Calculated properties

When ErS2 (space group P4/nmm) is calculated with r2SCAN (remark: doubtful), the density of states within about 0.2 eV of the Fermi level is 0.490 states/eV per atom and the spin polarisation near the Fermi level is -76.07 %.

We ran LDA on Ga3AlN2P2 (space group Cm) and found that its density of states within about 0.2 eV of the Fermi level is 0.084 states/eV per atom.

We ran PBE on orthorhombic InSb2P3 (space group Imm2) (cell parameters taken from InAl2P3) and found that its density of states within about 0.2 eV of the Fermi level is 0.354 states/eV per atom.

We ran RPBE on ScZnTlC2 (space group P-4m2) (at 5 GPa) (remark: doubtful) and found that its density of states within about 0.2 eV of the Fermi level is 0.182 states/eV per atom.